{"formula": "orthorhombic Ni2Si(101)/orthorhombic BaI2(001) stack", "xc": "r²SCAN+rVV10", "shortest interatomic distance across the interface [Å]": 2.47, "interfacial dipole [eV]": 1.37}
{"formula": "In0.5625Ga0.4375As0.625P0.375/Al0.1875Ga0.8125As on GaAs(001)", "xc": "HSE06 + spin-orbit coupling", "conduction band discontinuity ΔEc (positive if higher in the second layer) [eV]": 0.343, "valence band discontinuity ΔEv (positive if higher in the first layer) [eV]": 0.109, "theoretical energy gap of the first layer [eV]": 1.08, "theoretical energy gap of the second layer [eV]": 1.53}
{"formula": "cubic Th(111)/hexagonal AlN(0001)A", "xc": "r²SCAN+rVV10 with HSE06 band edges", "remark": "this method failed a lab check: a barrier's change between two metals on one substrate", "electron injection barrier [eV]": 2.61, "hole injection barrier [eV]": 3.04}
{"formula": "tetragonal SrTiN2(001)/tetragonal Rb2HgO2(101) heterostructure", "xc": "r²SCAN+rVV10 with HSE06 band edges", "valence band discontinuity ΔEv (positive if higher in the film) [eV]": 2.50, "conduction band discontinuity ΔEc (positive if higher in the film) [eV]": 1.02}